Ca5Y4Ge10 in Amm2, (001) surface, different surface termination by DFT (r2SCAN) => γ_surf 0.53 J/m2
BaY2Te4 in Pnma, (100) surface by r2SCAN+rVV10 => γ_surf 0.54 J/m2
BaNb2O6 in C2221, (021) surface by DFT (r2SCAN) => γ_surf 1.00 J/m2
CsKYSc8Zr5N16 in P2/m, (001) surface by DFT (r2SCAN) => γ_surf 0.27 J/m2
La2Th in P-3m1, (0001) surface by r2SCAN+rVV10 => γ_surf 0.78 J/m2
U2Co3Be in P63/mmc, (10-13) surface, spin polarization neglected by DFT (PBEsol) => γ_surf 2.62 J/m2
Ta4Rh9Pt7 in Pm, (120) surface by DFT (r2SCAN) => γ_surf 2.46 J/m2
Na3SbO in Cm, (20-1) surface by r2SCAN+rVV10 (remark: may be polar) => γ_surf 0.44 J/m2